A zinc dopant on an indium site in trigonal InGa3Se4 (space group P3m1) (1 in 4) was studied in PBE+D3(BJ), where its substitution energy E_sub equals 0.6 eV.
Within rev-vdW-DF2, a bismuth dopant on a tellurium site (site 3 of 3) in trigonal Mo2SeTe3 (space group P3m1) (1 in 12) is found to have a substitution energy E_sub of 1.3 eV.
A selenium dopant on a sulfur site in wurtzite ZnS (space group P63mc) (1 in 18) was studied in PBE, where its substitution energy E_sub equals 0.3 eV.
A tin dopant on an antimony site (site 2 of 2) in beta-Sb2Te3 (space group C2/m) (1 in 12) was studied in PET-OMAD-S (machine-learned potential) (remark: doubtful), where its substitution energy E_sub equals -0.3 eV.
Within PBE, B substituting for Si in Si2N2O (space group Cmc21) (1 in 12) is found to have a substitution energy E_sub of 3.0 eV.
Within LAK, a chlorine dopant on a sulfur site (site 2 of 3) in monoclinic Zr2Sn2S5Se3 (space group Cm) (1 in 10) (remark: doubtful: it includes the strain energy of another functional's geometry) is found to have a substitution energy E_sub of -0.9 eV.
Within PBEsol, a carbon dopant on a nitrogen site in hexagonal WMoN2 (space group P63/mmc) (1 in 16) is found to have a substitution energy E_sub of 0.4 eV.
Within MACE-MPA-0 (machine-learned potential), a selenium dopant on a carbon site in orthorhombic TaWCN (space group Pmm2) (1 in 8) is found to have a substitution energy E_sub of 2.6 eV.
An indium dopant on a palladium site in tetragonal Co2PtPdSi2 (space group P-4m2) (1 in 4) was studied in SCAN (remark: doubtful: it includes the strain energy of another functional's geometry), where its substitution energy E_sub equals 1.6 eV.
P substituting for Se in Sn4S5Se2Te (space group Cm) (1 in 4) was studied in AM05 (remark: doubtful: it includes the strain energy of another functional's geometry), where its substitution energy E_sub equals 1.6 eV.
Within PBE+D3(BJ), an iodine dopant on a selenium site in tetragonal Mg2SSe (space group P-4m2) (1 in 8) (remark: doubtful: it includes the strain energy of another functional's geometry) is found to have a substitution energy E_sub of 1.9 eV.
Within PBEsol, an antimony dopant on a tin site in kesterite Cu2ZnSnSe4 (space group I-4) (1 in 4) is found to have a substitution energy E_sub of 1.1 eV.
Within PBE, a carbon dopant on a nitrogen site (next to 1 Ga and 3 In) in rhombohedral InGaN2 (space group R3m) (1 in 14) is found to have a substitution energy E_sub of 3.1 eV.
An aluminum dopant on a silicon site in willemite-II Si3N4 (space group I-43d) (1 in 24) was studied in r2SCAN+D3(BJ), where its substitution energy E_sub equals 1.3 eV.
Within optB88-vdW, a bismuth dopant on a lead site (site 1 of 3) in trigonal PbGe (space group P3m1) (1 in 12) (remark: doubtful: it includes the strain energy of another functional's geometry) is found to have a substitution energy E_sub of 0.4 eV.
Within PET-MAD-S 1.6 (machine-learned potential), a sulfur dopant on an antimony site in rhombohedral InAlPSb (space group R3m) (1 in 7) is found to have a substitution energy E_sub of -1.3 eV.
Cl substituting for O in MgZnO2 (space group R-3m) (1 in 14) was studied in WC (remark: doubtful: it includes the strain energy of another functional's geometry), where its substitution energy E_sub equals 5.1 eV.
Within MACE-MPA-0 (machine-learned potential), a gold dopant on a platinum site in orthorhombic MnFePtNi5 (space group Immm) (1 in 4) is found to have a substitution energy E_sub of 1.1 eV.
A palladium dopant on a gold site in CsCl-type MgAu (1 in 16) was studied in MS2 (remark: doubtful: it includes the strain energy of another functional's geometry), where its substitution energy E_sub equals -0.3 eV.
A magnesium dopant on an indium site in tetragonal Y2ScInN4 (space group I-4m2) (1 in 4) was studied in PBEsol, where its substitution energy E_sub equals -0.8 eV.
A zirconium dopant on a hafnium site in rhombohedral CaHfAs2 (space group R-3m) (under -0.5% of biaxial strain in the (0001) plane ({111} on the underlying cubic axes), 1 in 7) was studied in PET-OMAD-S (machine-learned potential), where its substitution energy E_sub equals -0.1 eV.
Within PET-OMat-S (machine-learned potential), a gold dopant on a cadmium site in wurtzite CdS (1 in 18) is found to have a substitution energy E_sub of 2.0 eV.
Within PET-OMat-S (machine-learned potential), a phosphorus dopant on a selenium site (next to 3 Ti) in trigonal TiMoS2Se2 (space group P3m1) (1 in 8) (remark: doubtful: it includes the strain energy of another functional's geometry) is found to have a substitution energy E_sub of 1.7 eV.
A titanium dopant on a tungsten site in tetragonal WGeSi (space group I4mm) (1 in 9) was studied in PBE, where its substitution energy E_sub equals -1.0 eV.